DFT results

formula & case & functional & remark & mean CN_eff(Lu) & average Lu–ligand distance in the first coordination shell [angstrom] & average Bader charge on the lutetium atoms [e] & shortest Lu–Lu distance [angstrom] & minimum distance between Lu and the oxygen vacancy [angstrom] & average bond vector change in regions remote from the dopants [angstrom] \\
\hline
freestanding (001)-oriented ZrO$_2$ thin film 6 cation layers thick, cut from the ferroelectric orthorhombic Pca2_1 phase & polar direction c, 1×2 lateral cell, positive face capped with 2 OH⁻ and negative face with 2 H⁺, 2 Lu atoms on the Zr sublattice and 1 vacant O site per 53 Å² cell, dopants confined to the outermost cation layer of the negative-polarity face & r2SCAN+rVV10 & not checked against measurements & 5.8 & 2.195 & 2.13 & 3.35 & 4.19 & 0.02 \\